Computed values

DFT (r2SCAN) run on Bi3Sr5 (space group P6_3/mcm), Pb-for-Bi substitution (Pb_Bi), 1 out of 12 finished: DOS within ~0.4 eV of EF = 0.262 states/eV per atom